Relaxed structures from a DFT study of an O vacancy near the interface of amorphous Al2O3 on monolayer WSe2

They can include metastable forms and reference structures, such as a clean host or a free molecule. Learned potentials proposed many of the starting structures, and made any amorphous part.

A periodic cell (Al64H8O99Se32W16, charge +2), relaxed in r2SCAN+rVV10:
219
Lattice="13.1978 0 0 0 11.4296 0 0 0 19.3007" pbc="T T T"
Se 0.742 1.157 1.525
Se 4.031 1.17 1.486
Se 7.342 1.171 1.491
Se 10.637 1.164 1.531
Se 2.376 4.015 1.5
Se 5.684 4.016 1.5
Se 8.978 4.028 1.534
Se 0.723 6.878 1.514
Se 4.036 6.859 1.48
Se 7.341 6.864 1.491
Se 10.629 6.893 1.531
Se 2.378 9.739 1.485
Se 5.683 9.737 1.465
Se 8.989 9.739 1.493
Se 12.274 9.745 1.504
Se 12.267 4.048 1.562
W 5.683 0.212 3.146
W 4.042 8.772 3.132
W 7.324 8.781 3.14
W 2.395 0.218 3.162
W 8.976 0.21 3.17
W 12.29 0.208 3.186
W 0.741 3.069 3.19
W 4.03 3.068 3.167
W 7.327 3.064 3.176
W 10.622 3.065 3.202
W 2.394 5.917 3.161
W 5.684 5.923 3.162
W 8.979 5.93 3.188
W 12.271 5.942 3.202
W 0.729 8.793 3.16
W 10.63 8.792 3.183
Se 0.749 1.16 4.84
Se 4.043 1.161 4.829
Se 7.319 1.155 4.834
Se 2.391 4.021 4.848
Se 5.677 4.019 4.837
Se 0.75 6.888 4.818
Se 4.037 6.88 4.818
Se 7.319 6.893 4.83
Se 2.406 9.731 4.793
Se 5.673 9.735 4.802
Se 8.952 9.731 4.815
Se 12.287 9.736 4.846
Se 10.627 1.144 4.857
Se 8.963 4.014 4.853
Se 12.282 4.023 4.863
Se 10.619 6.894 4.865
H 1.421 7.276 7.011
H 2.035 10.29 7.068
H 9.635 5.941 7.364
H 7.615 8.412 7.543
O 12.521 0.292 7.654
O 7.108 9.207 7.776
O 9.826 10.105 7.83
O 1.511 2.098 7.884
O 9.532 5.167 7.927
Al 10.772 0.228 8.036
O 1.385 7.282 7.987
O 1.686 10.13 7.956
O 9.228 0.991 8.185
O 11.663 2.845 8.161
O 6.973 6.071 8.202
O 6.689 0.3 8.312
O 7.242 3.285 8.347
O 4.438 7.367 8.28
Al 8.148 10.782 8.334
O 4.391 1.699 8.399
Al 13.087 1.911 8.364
O 4.49 4.422 8.385
O 12.199 8.722 8.453
Al 5.532 3.017 8.645
O 12.075 5.674 8.639
Al 13.153 10.285 8.584
Al 10.961 4.335 8.708
Al 5.382 5.93 8.722
Al 5.588 8.742 8.655
Al 12.919 7.127 8.768
Al 8.021 4.877 8.874
O 4.405 10.037 8.871
Al 2.709 1.801 9.033
Al 2.836 7.142 9.027
Al 5.164 0.213 9.077
Al 8.456 2.217 9.098
Al 10.632 9.276 9.184
Al 2.58 10.047 9.573
O 11.449 10.891 9.648
O 9.532 3.528 9.698
O 2.433 5.594 9.767
O 9.651 7.981 9.794
O 2.783 0.319 10.036
Al 3.732 4.356 10.102
O 6.428 8.154 10.11
O 0.796 9.959 10.123
O 8.365 10.38 10.108
O 0.005 1.616 10.19
O 2.89 8.355 10.329
O 2.559 2.99 10.406
O 5.369 3.262 10.482
O 4.96 5.761 10.488
O 0.265 7.241 10.483
O 7.819 1.619 10.579
O 7.655 4.879 10.677
O 5.178 0.597 10.796
Al 8.165 8.733 10.801
Al 1.147 5.765 10.97
Al 11.998 0.569 11.062
O 10.536 5.316 11.08
O 0.115 4.363 11.238
Al 10.517 7.205 11.309
Al 13.196 9.015 11.377
Al 8.589 0.183 11.471
Al 6.289 1.807 11.495
Al 0.996 2.6 11.453
Al 9.133 4.195 11.46
O 11.415 8.784 11.488
O 10.299 0.846 11.568
Al 6.043 4.719 11.553
Al 3.57 0.55 11.683
Al 5.763 7.879 11.72
O 8.92 7.53 11.985
Al 11.915 4.982 12.131
Al 2.727 7.898 12.081
O 6.894 9.074 12.299
O 12.599 10.694 12.288
O 2.139 6.181 12.371
O 1.758 1.039 12.489
O 9.216 10.096 12.468
O 3.542 10.396 12.463
O 7.116 0.557 12.598
O 12.457 1.748 12.597
O 6.635 3.253 12.642
O 6.406 6.37 12.606
O 1.232 8.689 12.648
O 11.806 6.637 12.695
O 4.342 7.726 12.734
O 9.32 2.886 12.802
O 4.224 1.848 12.863
O 1.72 3.446 13.018
O 4.51 4.721 12.959
Al 10.937 9.979 12.989
Al 10.666 1.688 13.192
O 8.746 5.142 13.158
Al 8.05 6.68 13.176
Al 0.26 0.465 13.498
O 11.939 4.109 13.618
Al 8.032 9.425 13.577
Al 2.627 4.974 13.73
Al 4.99 6.348 13.812
Al 2.645 1.968 13.877
Al 5.188 3.173 13.873
Al 8.075 3.73 13.946
O 10.795 0.014 14.045
Al 6.439 0.237 14.149
Al 3.649 10.427 14.168
Al 0.303 3.534 14.261
Al 11.736 7.101 14.359
O 8.021 7.873 14.449
O 10.893 8.7 14.374
Al 1.081 8.956 14.367
O 0.774 1.872 14.8
O 6.511 4.263 14.81
O 3.505 6.124 14.813
O 5.28 10.433 14.819
O 0.409 10.539 14.757
O 7.777 10.691 14.757
O 3.059 0.512 14.927
O 5.982 1.755 14.93
O 10.799 2.232 14.921
O 3.542 3.31 14.874
O 1.172 4.98 14.853
O 2.757 9.097 14.972
O 0.106 7.661 15.064
Al 10.988 3.987 15.182
O 10.903 5.874 15.364
O 5.792 6.928 15.431
O 9.136 4.009 15.633
Al 10.507 0.611 15.727
O 12.617 3.64 16.069
Al 7.468 7.627 16.148
Al 10.478 8.973 16.153
O 8.803 1.178 16.293
Al 4.318 6.461 16.327
O 12.105 0.542 16.54
Al 6.529 4.696 16.509
O 9.783 10.482 16.513
Al 8.092 10.924 16.497
Al 0.132 1.897 16.613
Al 0.703 4.853 16.566
Al 9.566 5.989 16.642
O 9.348 7.746 16.634
Al 5.56 10.178 16.596
Al 0.078 10.614 16.604
Al 3.038 0.577 16.702
Al 5.945 1.779 16.71
Al 3.503 3.536 16.656
O 7.726 5.941 16.841
Al 2.893 9.009 16.794
O 6.981 9.19 16.834
Al 8.786 2.773 16.925
Al 0.069 7.847 16.887
O 12.038 9.117 16.934
O 4.758 4.818 16.956
O 6.488 0.172 17.116
O 1.335 0.557 17.113
O 4.189 1.93 17.129
O 1.214 9.201 17.146
O 3.874 10.458 17.137
O 7.018 3.106 17.236
O 1.86 3.667 17.172
O 0.184 6.24 17.441
O 3.713 7.649 17.354
O 10.417 5.397 18.041
O 10.088 2.866 18.064
H 11.345 5.67 18.095
O 12.631 2.298 18.31
H 11.622 2.431 18.257
H 10.267 3.823 18.273
H 12.984 3.015 18.858

A periodic cell (Al64H8O99Se32W16, charge +1, net moment 1 μB), relaxed in r2SCAN+rVV10:
219
Lattice="13.1978 0 0 0 11.4296 0 0 0 19.3007" pbc="T T T"
Se 3.995 1.089 1.503
Se 7.312 1.092 1.509
Se 10.614 1.05 1.51
Se 2.332 3.934 1.522
Se 5.652 3.927 1.514
Se 0.71 6.801 1.504
Se 4 6.768 1.494
Se 7.309 6.77 1.484
Se 10.604 6.819 1.541
Se 2.338 9.653 1.493
Se 5.643 9.656 1.467
Se 8.951 9.671 1.506
Se 12.249 9.668 1.517
Se 0.713 1.07 1.558
Se 8.952 3.948 1.563
Se 12.2 3.971 1.608
W 4.002 8.688 3.135
W 7.273 8.676 3.133
W 2.371 0.121 3.182
W 5.645 0.125 3.155
W 8.97 0.149 3.188
W 12.248 0.122 3.209
W 10.556 2.908 3.219
W 0.703 2.988 3.212
W 3.992 2.988 3.184
W 7.295 2.988 3.196
W 2.35 5.841 3.18
W 5.659 5.838 3.171
W 8.947 5.871 3.199
W 12.274 5.915 3.215
W 0.703 8.69 3.176
W 10.602 8.712 3.186
Se 4.016 1.079 4.845
Se 7.277 1.072 4.849
Se 4.007 6.798 4.827
Se 7.286 6.811 4.845
Se 2.375 9.628 4.818
Se 5.633 9.642 4.796
Se 8.906 9.636 4.8
Se 10.602 1.013 4.923
Se 0.726 1.077 4.857
Se 2.351 3.943 4.866
Se 5.641 3.941 4.855
Se 8.93 3.952 4.874
Se 12.224 3.957 4.858
Se 0.736 6.812 4.875
Se 10.592 6.827 4.87
Se 12.256 9.645 4.861
H 1.727 7.496 7.104
H 1.904 11.03 7.118
H 7.563 8.775 7.238
Al 10.666 0.338 7.363
H 9.637 6.316 7.444
O 12.401 0.478 7.692
O 7.084 9.473 7.711
O 9.845 10.174 7.701
O 9.567 5.458 7.873
O 1.654 10.498 7.883
O 9.223 1.032 8.024
O 1.496 2.137 7.961
O 6.957 6.049 8.117
O 1.591 7.504 8.067
O 7.054 3.335 8.234
O 11.806 3.214 8.253
O 12.189 5.971 8.299
O 12.312 8.87 8.265
Al 8.205 10.882 8.327
Al 13.038 2.073 8.421
O 4.483 7.483 8.366
O 6.839 0.614 8.515
O 4.37 1.827 8.482
O 4.392 4.608 8.633
Al 5.629 8.87 8.643
Al 13.123 10.475 8.614
Al 5.411 3.2 8.73
Al 11.054 4.712 8.67
Al 8.056 4.842 8.676
Al 13.065 7.327 8.684
Al 5.433 6.053 8.797
O 4.5 10.231 8.774
Al 8.18 2.112 8.892
Al 10.74 9.38 8.99
Al 5.221 0.382 9.131
Al 2.685 1.934 9.137
O 9.339 3.527 9.217
Al 2.923 7.266 9.22
Al 2.606 10.221 9.424
O 11.607 10.753 9.739
O 9.813 8.168 9.792
O 6.556 8.207 9.998
O 2.842 0.409 10.096
O 2.506 5.791 10.07
O 0.89 9.977 10.051
O 8.373 10.461 10.082
O 0.021 1.632 10.209
O 3.069 8.651 10.317
Al 3.743 4.513 10.413
O 2.567 3.088 10.527
O 10.645 5.338 10.545
O 0.269 7.338 10.452
O 7.967 1.799 10.646
O 5.43 3.358 10.601
O 7.753 4.858 10.634
O 5.187 5.973 10.603
Al 8.278 8.784 10.805
O 5.232 0.685 10.871
Al 9.306 4.045 10.908
Al 12.049 0.502 11.005
O 0.055 4.369 11.25
Al 1.053 5.876 11.164
Al 10.605 7.175 11.197
Al 0.068 9.068 11.345
Al 8.66 0.198 11.449
Al 6.4 1.876 11.548
Al 0.909 2.703 11.508
O 10.355 0.806 11.574
Al 6.219 4.738 11.604
Al 5.874 7.635 11.56
Al 3.587 0.613 11.743
O 11.552 8.678 11.711
O 8.951 7.384 11.841
O 10.383 3.31 12.071
Al 11.648 4.647 12.066
Al 3.064 8.678 12.095
O 6.928 8.954 12.228
O 12.685 10.714 12.249
O 9.233 10.019 12.415
O 3.618 10.364 12.528
O 7.211 0.596 12.608
O 1.865 0.951 12.591
O 12.623 1.774 12.613
O 1.899 6.134 12.622
O 11.492 6.357 12.622
O 4.429 7.709 12.628
O 1.36 8.795 12.598
O 6.515 6.275 12.698
O 6.752 3.276 12.799
O 4.523 4.697 12.885
O 4.254 1.83 12.961
Al 10.857 1.782 13.026
Al 10.984 9.913 12.984
O 1.706 3.409 13.107
Al 8.206 6.604 13.162
O 8.832 5.045 13.416
Al 0.314 0.407 13.501
Al 8.007 9.381 13.531
O 12.071 4.182 13.747
Al 2.504 5.025 13.809
Al 4.98 6.367 13.779
Al 5.128 3.197 13.924
O 10.915 0.012 13.972
Al 2.626 1.965 13.957
Al 6.487 0.272 14.158
Al 7.86 3.923 14.243
Al 11.658 6.968 14.251
Al 1.093 8.854 14.326
Al 3.655 10.475 14.281
Al 0.335 3.5 14.361
O 8.062 7.838 14.411
O 10.862 8.608 14.352
O 10.539 2.287 14.706
O 0.429 10.457 14.737
O 7.791 10.665 14.715
O 3.538 6.093 14.809
O 5.304 10.477 14.83
O 0.797 1.828 14.875
O 2.787 9.065 14.944
O 3.06 0.518 15.021
O 6.03 1.778 14.97
O 3.543 3.286 14.952
O 6.299 4.331 14.975
O 0.056 7.561 14.96
O 1.228 4.866 15.081
Al 10.952 3.989 15.157
O 10.838 5.835 15.407
O 5.752 7.015 15.426
Al 10.47 0.595 15.61
O 9.024 3.982 15.782
O 12.517 3.533 16.149
Al 7.436 7.605 16.106
Al 10.444 8.891 16.102
O 8.8 1.138 16.323
Al 4.309 6.456 16.325
O 12.068 0.536 16.447
O 9.784 10.434 16.393
Al 0.019 10.55 16.55
Al 8.093 10.869 16.477
O 9.298 7.697 16.644
Al 5.558 10.156 16.606
Al 5.899 1.74 16.75
Al 0.132 1.842 16.683
Al 3.422 3.501 16.73
Al 0.607 4.725 16.714
Al 6.428 4.664 16.707
Al 9.491 5.935 16.683
Al 2.994 0.538 16.794
Al 0.016 7.758 16.798
Al 2.866 8.96 16.785
O 7 9.19 16.802
O 7.629 5.934 16.889
O 12.007 9.056 16.88
Al 8.736 2.703 17.035
O 6.485 0.144 17.124
O 4.654 4.822 17.068
O 1.174 9.105 17.051
O 3.86 10.407 17.136
O 1.284 0.446 17.161
O 4.152 1.895 17.194
O 6.958 3.056 17.335
O 1.757 3.474 17.274
O 3.678 7.612 17.371
O 0.11 6.189 17.462
O 10.062 2.796 18.133
O 10.322 5.337 18.089
H 11.229 5.656 18.191
H 11.564 2.316 18.3
H 10.24 3.758 18.325
O 12.569 2.156 18.367
H 12.915 2.801 19.004

A periodic cell (Al64H8O99Se32W16, charge +1, net moment 1 μB), relaxed in r2SCAN+rVV10:
219
Lattice="13.1978 0 0 0 11.4296 0 0 0 19.3007" pbc="T T T"
Se 4.11 0.681 1.511
Se 7.413 0.664 1.529
Se 10.715 0.652 1.532
Se 2.436 3.523 1.538
Se 5.749 3.511 1.527
Se 0.83 6.395 1.501
Se 4.107 6.36 1.508
Se 7.411 6.365 1.501
Se 2.445 9.243 1.512
Se 5.752 9.24 1.493
Se 9.057 9.251 1.523
Se 12.354 9.254 1.547
Se 0.795 0.668 1.59
Se 9.054 3.506 1.58
Se 10.706 6.386 1.552
Se 12.297 3.597 1.675
W 0.813 2.589 3.237
W 4.096 2.574 3.2
W 7.385 2.56 3.211
W 2.455 5.435 3.195
W 5.767 5.425 3.183
W 9.031 5.436 3.209
W 12.414 5.548 3.243
W 0.813 8.268 3.194
W 4.108 8.276 3.155
W 7.392 8.268 3.163
W 10.695 8.295 3.199
W 5.749 11.141 3.177
W 12.334 11.147 3.237
W 2.486 11.152 3.188
W 9.071 11.155 3.209
W 10.656 2.49 3.257
Se 4.12 6.383 4.841
Se 2.48 9.232 4.832
Se 5.739 9.226 4.82
Se 9.023 9.22 4.84
Se 7.385 0.648 4.868
Se 10.688 0.632 4.948
Se 0.83 0.667 4.867
Se 4.12 0.668 4.866
Se 2.463 3.536 4.885
Se 5.742 3.526 4.872
Se 9.022 3.527 4.886
Se 12.331 3.564 4.876
Se 0.868 6.409 4.91
Se 7.39 6.392 4.861
Se 10.679 6.407 4.878
Se 12.358 9.231 4.874
H 1.282 7.235 7.005
H 2.005 10.53 7.046
H 9.555 5.947 7.165
O 12.492 0.441 7.654
H 7.497 8.57 7.695
O 9.721 10.305 7.737
O 9.469 5.262 7.838
O 7.01 9.407 7.798
Al 10.706 0.444 7.891
O 1.468 2.231 7.906
O 1.646 10.299 7.909
O 1.241 7.443 7.961
O 11.584 2.928 8.148
O 4.272 7.567 8.122
O 9.178 1.189 8.188
O 6.95 6.273 8.191
O 6.635 0.513 8.273
Al 8.064 10.969 8.347
O 4.37 1.972 8.434
Al 13.046 2.053 8.384
O 7.206 3.491 8.354
O 12.122 8.875 8.357
O 4.517 4.769 8.49
Al 5.392 8.986 8.521
Al 13.11 10.403 8.51
Al 10.903 4.457 8.64
O 12.023 5.778 8.552
Al 5.494 3.32 8.682
Al 12.792 7.267 8.761
O 4.296 10.32 8.781
Al 7.978 5.079 8.857
Al 5.41 6.368 8.902
Al 2.729 7.329 8.942
Al 10.565 9.473 9.025
Al 5.133 0.455 9.068
Al 2.69 2.009 9.051
Al 8.422 2.432 9.091
Al 2.529 10.254 9.536
O 11.365 11.023 9.6
O 9.509 3.749 9.702
O 2.356 5.817 9.773
O 5.977 8.101 9.894
O 9.809 8.293 10.002
O 2.771 0.517 10.054
Al 3.684 4.611 10.125
O 0.729 10.121 10.063
O 8.326 10.61 10.104
O 13.146 1.819 10.234
O 2.808 8.539 10.269
O 2.518 3.218 10.378
O 5.344 3.466 10.525
O 0.057 7.39 10.491
O 7.798 1.835 10.572
O 4.89 5.984 10.637
O 7.622 5.089 10.676
O 5.219 0.735 10.808
Al 11.957 0.671 10.955
Al 1.057 5.984 10.971
O 10.546 5.549 11.123
Al 8.492 9.184 11.203
O 0.087 4.545 11.3
Al 8.655 0.456 11.452
Al 6.277 1.978 11.544
Al 1.013 2.789 11.453
Al 9.13 4.452 11.463
Al 10.648 7.441 11.463
Al 13.158 9.387 11.475
O 10.382 1.152 11.585
Al 6.024 4.864 11.599
Al 5.657 7.812 11.553
Al 3.608 0.677 11.703
O 11.473 9.034 11.886
Al 2.715 8.096 12.039
Al 11.883 5.159 12.196
O 9.067 7.768 12.161
O 6.809 9.082 12.157
O 12.725 11.065 12.203
O 2.084 6.381 12.357
O 9.158 10.36 12.384
O 3.592 10.486 12.427
O 1.846 1.168 12.503
O 6.376 6.483 12.64
O 1.234 8.898 12.625
O 7.292 0.855 12.666
O 6.647 3.439 12.67
O 4.315 7.852 12.731
O 4.271 2.021 12.816
O 9.344 3.128 12.821
O 11.793 6.784 12.826
O 12.613 2.115 12.855
O 1.787 3.572 12.969
O 4.469 4.86 13.01
O 8.714 5.41 13.147
Al 10.724 1.911 13.244
Al 8 6.954 13.181
Al 10.687 10.085 13.212
Al 0.354 0.631 13.482
O 11.901 4.331 13.699
Al 2.547 5.132 13.689
Al 4.924 6.478 13.843
Al 2.731 2.074 13.884
Al 5.187 3.305 13.895
Al 8.092 4.001 13.939
Al 6.891 9.541 13.858
O 10.731 0.206 14.114
Al 0.266 3.516 14.088
Al 3.751 10.418 14.13
Al 7.393 0.999 14.369
Al 1.056 9.079 14.351
Al 11.665 7.255 14.479
O 7.708 8.071 14.495
O 10.748 8.817 14.552
O 0.408 10.675 14.72
O 0.962 2.002 14.846
O 6.493 4.401 14.837
O 1.092 5 14.787
O 3.407 6.234 14.831
O 5.338 9.935 14.777
O 7.713 10.761 14.775
O 3.246 0.541 14.885
O 5.964 1.879 14.93
O 3.586 3.361 14.909
O 10.813 2.424 14.971
O 2.72 9.183 14.956
O 0.058 7.827 15.076
Al 11.053 4.152 15.261
O 9.12 4.23 15.508
O 5.678 7.002 15.506
O 10.944 6.005 15.58
O 8.485 1.494 15.708
Al 10.519 0.875 15.88
O 12.592 3.71 16.204
Al 7.376 7.681 16.207
Al 10.377 9.106 16.304
Al 4.201 6.522 16.365
O 12.21 0.698 16.514
Al 6.434 4.78 16.541
Al 0.696 4.935 16.511
Al 8.001 10.895 16.514
Al 0.29 2.059 16.605
Al 9.419 5.945 16.625
Al 5.545 10.191 16.565
Al 0.111 10.748 16.564
O 9.711 10.7 16.622
Al 3.109 0.634 16.652
Al 5.956 1.868 16.704
Al 3.482 3.575 16.666
O 9.286 7.76 16.702
Al 8.808 2.997 16.839
Al 2.858 9.085 16.769
O 7.601 6.034 16.883
Al 0.045 7.968 16.904
O 7.001 9.274 16.913
O 4.678 4.887 16.999
O 11.985 9.225 16.998
O 6.457 0.23 17.086
O 1.424 0.627 17.089
O 1.823 3.69 17.118
O 1.187 9.332 17.13
O 3.894 10.505 17.099
O 4.207 1.992 17.156
O 7.021 3.208 17.248
O 0.349 6.369 17.39
O 3.635 7.728 17.395
O 9.978 1.848 17.521
O 9.69 4.549 17.765
H 10.67 2.036 18.164
O 12.979 2.297 18.404
H 9.854 4.597 18.715
H 13.031 3.149 18.874
H 0.174 1.635 19.016

A periodic cell (Al64H8O99Se32W16, charge +2), relaxed in r2SCAN+rVV10:
219
Lattice="13.1978 0 0 0 11.4296 0 0 0 19.3007" pbc="T T T"
Se 5.634 9.173 1.548
Se 0.683 0.6 1.594
Se 3.983 0.603 1.567
Se 7.295 0.605 1.579
Se 10.59 0.614 1.639
Se 5.641 3.447 1.583
Se 2.334 3.455 1.598
Se 8.944 3.467 1.601
Se 0.679 6.31 1.594
Se 3.984 6.296 1.558
Se 7.299 6.303 1.565
Se 2.327 9.168 1.568
Se 8.947 9.178 1.573
Se 12.236 9.18 1.591
Se 12.21 3.488 1.662
Se 10.595 6.344 1.653
W 5.638 5.362 3.235
W 3.991 8.205 3.215
W 7.283 8.216 3.218
W 2.343 11.077 3.239
W 5.634 11.076 3.231
W 0.695 2.504 3.273
W 3.986 2.5 3.25
W 7.293 2.505 3.26
W 10.571 2.538 3.299
W 2.343 5.362 3.252
W 8.934 5.369 3.269
W 12.246 5.387 3.3
W 0.687 8.214 3.252
W 10.588 8.246 3.275
W 8.909 11.063 3.261
W 12.268 11.067 3.275
Se 0.72 0.6 4.924
Se 3.992 0.593 4.91
Se 7.262 0.594 4.921
Se 10.579 0.595 4.903
Se 2.349 3.461 4.931
Se 5.63 3.46 4.913
Se 0.711 6.319 4.939
Se 3.996 6.315 4.904
Se 7.274 6.328 4.9
Se 10.584 6.342 4.94
Se 2.359 9.16 4.89
Se 5.622 9.161 4.879
Se 8.902 9.151 4.91
Se 12.253 9.168 4.94
Se 8.912 3.478 4.953
Se 12.252 3.471 4.957
H 1.571 8.335 7.27
H 1.851 11.07 7.264
Al 10.588 0.436 7.434
H 9.583 6.445 7.399
H 7.594 8.735 7.503
O 12.314 0.563 7.731
O 9.482 5.6 7.845
O 7.06 9.473 7.837
O 9.756 10.31 7.752
O 1.391 2.121 7.912
O 9.165 1.199 8.037
O 6.842 6.222 8.048
O 1.457 7.688 7.986
O 1.581 10.489 7.987
O 7.112 3.433 8.185
O 11.736 3.336 8.299
O 4.362 4.516 8.323
O 12.104 6.085 8.3
O 4.394 7.517 8.273
O 6.682 0.61 8.438
O 4.292 1.795 8.371
O 12.22 9.038 8.379
Al 8.104 11.015 8.39
Al 12.95 2.164 8.452
Al 5.435 3.122 8.569
Al 5.28 6.023 8.62
Al 10.948 4.837 8.709
Al 7.958 5.036 8.652
Al 12.959 7.461 8.682
Al 5.567 8.856 8.7
Al 13.055 10.624 8.749
O 4.39 10.174 8.857
Al 2.624 1.903 9.044
Al 8.339 2.388 8.969
Al 5.106 0.359 9.103
Al 2.818 7.3 9.068
Al 10.643 9.561 9.088
O 9.341 3.817 9.351
Al 2.555 10.192 9.587
O 2.292 5.748 9.72
O 9.732 8.3 9.808
O 11.5 10.941 9.849
Al 3.596 4.506 10.029
O 2.828 0.445 10.07
O 8.398 10.616 10.143
O 13.164 1.681 10.215
O 6.432 8.324 10.154
O 0.819 10.094 10.184
O 2.489 3.122 10.382
O 5.394 3.34 10.403
O 4.851 5.847 10.391
O 0.21 7.405 10.449
O 2.92 8.502 10.363
O 7.565 5.082 10.481
O 7.989 1.849 10.605
O 10.609 5.609 10.572
O 5.233 0.696 10.825
Al 8.248 8.944 10.836
Al 1.006 5.893 10.974
Al 9.171 4.505 11.059
Al 11.995 0.623 11.164
Al 10.594 7.338 11.231
O 0.043 4.433 11.252
Al 6.377 1.918 11.414
Al 6.002 4.848 11.384
Al 0.035 9.119 11.416
Al 0.944 2.711 11.476
Al 8.708 0.347 11.55
Al 3.614 0.637 11.713
O 11.527 8.792 11.705
Al 5.804 8.072 11.785
O 10.375 0.973 11.928
O 10.375 3.517 11.925
O 8.949 7.602 11.882
Al 11.649 4.791 12.033
Al 2.777 7.986 12.095
O 2.104 6.288 12.333
O 6.956 9.253 12.333
O 12.598 10.805 12.421
O 1.852 1.078 12.51
O 6.425 6.466 12.544
O 9.295 10.169 12.48
O 3.644 10.463 12.456
O 7.232 0.743 12.616
O 12.679 1.86 12.597
O 6.617 3.371 12.567
O 11.596 6.438 12.657
O 1.294 8.799 12.661
O 4.451 4.793 12.849
O 4.385 7.781 12.778
O 4.224 1.961 12.851
O 8.683 5.129 12.851
Al 10.985 2.289 13.038
O 1.738 3.534 13.022
Al 8.11 6.741 13.064
Al 10.993 9.914 13.114
Al 0.4 0.514 13.508
Al 8.108 9.522 13.616
O 11.946 4.049 13.718
Al 2.627 5.1 13.67
Al 5.101 3.27 13.785
Al 7.765 4 13.805
Al 5.092 6.298 13.816
Al 2.668 2.051 13.884
Al 6.555 0.371 14.168
Al 3.721 10.494 14.16
Al 0.36 3.621 14.297
Al 11.703 6.979 14.309
O 10.805 8.475 14.291
O 7.995 7.905 14.378
Al 1.112 9.016 14.38
O 6.295 4.607 14.659
O 10.819 10.818 14.66
O 0.874 1.947 14.82
O 10.852 2.093 14.796
O 1.196 5.1 14.842
O 3.59 6.173 14.801
O 0.509 10.631 14.782
O 5.365 10.56 14.795
O 7.876 10.796 14.818
O 3.151 0.593 14.908
O 6.052 1.935 14.874
O 3.56 3.4 14.88
O 8.938 3.715 15.013
O 0.085 7.7 14.989
O 2.81 9.169 14.972
Al 10.968 3.895 15.357
O 10.873 5.799 15.424
O 5.892 6.934 15.609
Al 10.524 0.633 15.883
Al 10.524 9.343 15.914
O 12.754 3.652 16.117
Al 7.592 7.755 16.128
O 8.85 1.278 16.435
Al 6.53 5.015 16.391
Al 4.308 6.561 16.357
O 9.416 8.024 16.536
Al 0.205 1.936 16.607
Al 8.688 2.962 16.576
Al 0.745 5.009 16.555
Al 5.605 10.292 16.569
Al 0.103 10.7 16.598
Al 8.127 11.022 16.62
Al 3.114 0.655 16.671
O 12.152 0.688 16.699
Al 5.964 1.939 16.659
Al 3.593 3.692 16.651
O 7.984 5.994 16.715
Al 9.773 6.345 16.755
Al 0.024 7.964 16.804
Al 2.906 9.099 16.797
O 7.001 9.29 16.84
O 12.065 9.284 16.8
O 9.767 10.59 16.908
O 4.814 4.951 16.993
O 6.486 0.32 17.088
O 1.423 0.598 17.067
O 4.215 2.051 17.114
O 7.007 3.341 17.055
O 10.25 3.568 17.113
O 1.222 9.26 17.12
O 3.924 10.531 17.122
O 2.046 4.074 17.276
O 0.106 6.367 17.403
O 3.667 7.719 17.384
H 10.464 4.311 17.768
O 10.606 5.785 18.175
H 11.562 5.978 18.16
O 0.367 2.548 18.384
H 1.124 3.202 18.354
H 12.819 2.955 18.861
